We ran LDA on Ca$_2$Co$_3$As$_4$ (P4mm) and found that its density of states within about 0.2 eV of the Fermi level is 0.537 states/eV per atom, its spin polarisation near the Fermi level is 17.76 % and its largest spin moment on one atom is 0.278 μB. We ran PBEsol+SOC on Hf$_2$CAs (P6$_3$/mmc) and found that its density of states within about 0.2 eV of the Fermi level is 0.568 states/eV per atom. When HfTiSSe2Te (Pm) (+6.75% shear strain between [001] and [010]) is calculated with r²SCAN+D3(BJ) (remark: doubtful: the cells may differ in a second way, such as a distortion that only some of them made, so their differences needn't come from the stated change), the density of states within about 0.2 eV of the Fermi level is 0.072 states/eV per atom and the energy relative to the unstrained cell is 14.14 meV/atom. When ordered Ta$_{0.5}$Nb$_{0.5}$W (Pmmm) (+1.5% (001) biaxial strain) is calculated with SG4, the density of states within about 0.2 eV of the Fermi level is 0.703 states/eV per atom, the mean Fermi velocity is 6.611 10⁵ m/s, the energy relative to the unstrained cell is 6.536 meV/atom and the mean in-plane stress, positive in tension is 4.461 GPa. When Hf2NbSe3Te3 (P3m1) (+1% biaxial strain in the (0001) plane) is calculated with r²SCAN+rVV10, the density of states within about 0.2 eV of the Fermi level is 0.427 states/eV per atom, the energy relative to the unstrained cell is 2.068 meV/atom and the mean in-plane stress, positive in tension is 1.129 GPa. We ran PBEsol on MgZrCd (P4/nmm) and found that its density of states within about 0.2 eV of the Fermi level is 0.588 states/eV per atom. When Mn$_6$PtAl (Pm-3) is calculated with PBEsol, the density of states within about 0.2 eV of the Fermi level is 1.386 states/eV per atom, the spin polarisation near the Fermi level is 39.86 %, the shear modulus (Hill average) is 82.34 GPa, the Young's modulus (Hill average) is 223.2 GPa, the elastic constant C11 is 447.1 GPa and the elastic constant C12 is 162.2 GPa. When Sc$_4$PdPt$_2$Ga (R-3m) is calculated with PBEsol, the density of states within about 0.2 eV of the Fermi level is 0.612 states/eV per atom, the shear modulus (Hill average) is 39.50 GPa, the Young's modulus (Hill average) is 107.4 GPa, the elastic constant C11 is 194.2 GPa, the elastic constant C12 is 100.2 GPa and the elastic constant C13 is 87.81 GPa. When NbZrB2 (Amm2) is calculated with r2SCAN, the density of states within about 0.2 eV of the Fermi level is 0.340 states/eV per atom and the mean Fermi velocity is 5.175 10⁵ m/s. We ran r2SCAN on MnNi$_5$Ga$_4$ (P4/mmm) and found that its density of states within about 0.2 eV of the Fermi level is 0.497 states/eV per atom, its spin polarisation near the Fermi level is -17.21 % and its largest spin moment on one atom is 3.842 μB. When VNi$_7$ (Fm-3m) is calculated with PBEsol, the density of states within about 0.2 eV of the Fermi level is 1.302 states/eV per atom, the spin polarisation near the Fermi level is -33.12 %, the shear modulus (Hill average) is 103.5 GPa, the Young's modulus (Hill average) is 270.6 GPa, the elastic constant C11 is 314.0 GPa and the elastic constant C12 is 194.8 GPa. We ran WC on Sc$_6$Sn$_2$S (P-3m1) and found that its density of states within about 0.2 eV of the Fermi level is 1.066 states/eV per atom. We ran PBEsol on AgSb (Cmcm) and found that its density of states within about 0.2 eV of the Fermi level is 0.451 states/eV per atom and its mean Fermi velocity is 9.517 10⁵ m/s. When Ni$_3$AgCu$_2$Au$_2$ (R3m) is calculated with EV93, the density of states within about 0.2 eV of the Fermi level is 0.822 states/eV per atom. We ran HSE06 on CaAg$_2$PbSSe$_3$ (P1) (P = 2 GPa) and found that its density of states within about 0.2 eV of the Fermi level is 0.335 states/eV per atom. When Ti$_3$Co$_2$Cu$_2$ (I4/mmm) is calculated with PBEsol (remark: doubtful), the density of states within about 0.2 eV of the Fermi level is 0.795 states/eV per atom.